r2SCAN run on amorphous In-Ga-Zn-O (In:Ga:Zn = 2:2:1), O atom (bonded to 3 In and 1 Ga; 2.94 Å from the defect) at interstitial H (charge +1; as a hydroxyl; nearest metals Ga at 2.3 Å, Ga at 2.5 Å, Ga at 2.5 Å, In at 2.6 Å and Zn at 3.0 Å) (remark: such values missed their lab check; a learned potential made the glass) finished: electric quadrupole coupling constant C_Q of the O-17 nucleus = 2.64 MHz, quadrupolar asymmetry = 0.86